r2SCAN predicts that SrLaZn2 in P4/mmm has a reflectance (450 nm) of 61 %, a reflectance (550 nm) of 63 %, a reflectance (633 nm) of 61 % and a reflectance (650 nm) of 61 %. r2SCAN+rVV10 predicts that La6Si2SbTe3 in C2/m has a reflectance (450 nm) of 35 %, a reflectance (550 nm) of 33 %, a reflectance (633 nm) of 31 % and a reflectance (650 nm) of 31 %. r2SCAN+rVV10 predicts that La2RhS in Cmcm has a reflectance (450 nm) of 43 %, a reflectance (550 nm) of 45 %, a reflectance (633 nm) of 47 % and a reflectance (650 nm) of 49 %. r2SCAN predicts that ZrTiRu in Imma has a reflectance (450 nm) of 57 %, a reflectance (550 nm) of 57 %, a reflectance (633 nm) of 58 % and a reflectance (650 nm) of 58 %. r2SCAN predicts that RhPd2Cu in R3m, No. 160 has a reflectance (450 nm) of 67 %, a reflectance (550 nm) of 68 %, a reflectance (633 nm) of 69 % and a reflectance (650 nm) of 70 %. r2SCAN predicts that Hf2Zn3 in Cmcm, No. 63 has a reflectance (450 nm) of 41 %, a reflectance (550 nm) of 42 %, a reflectance (633 nm) of 48 % and a reflectance (650 nm) of 50 %. r2SCAN gives Y2Au2GeSi in P-6m2 a reflectance (450 nm) of 39 %, a reflectance (550 nm) of 49 %, a reflectance (633 nm) of 54 % and a reflectance (650 nm) of 55 %. r2SCAN gives NbV2Ga in P4/mmm a reflectance (450 nm) of 54 %, a reflectance (550 nm) of 58 %, a reflectance (633 nm) of 56 % and a reflectance (650 nm) of 56 %.